Computed values

Calculations on Si–Si bond rupture by HF in an aqueous medium for silicon modeled as SiH3-SiH3 (extra explicit waters: 2, etchant: 1 M, mechanism: associative) with r2SCAN-D4/SMD//B3LYP-D4 (remark: this method missed its lab check; the change with temperature is unreliable) yield a base-10 logarithm of the per-bond Eyring rate in s⁻¹ at 80 °C and an etchant concentration of 1 mol L⁻¹ of -4.6.

With LAK on r2SCAN geometries, we obtain for an H atom (of a hydroxyl; nearest O at 0.966 and 1.94 Å; its O has Ga at 1.96 Å (which has 4 O), Ga at 2.04 Å (5 O)) at interstitial H (charge -1; as a hydroxyl; nearest metals Ga at 2.5 Å, Zn at 2.5 Å, Ga at 2.6 Å, Ga at 2.7 Å and Ga at 2.9 Å) in amorphous Ga-Zn oxide (Ga:Zn = 5:1) (remark: such values missed their lab check, which had only other elements; a learned potential made the glass; metals trap two of the electrons) a C_Q(²H) of 0.284 MHz and a quadrupolar asymmetry parameter ηQ of 0.07.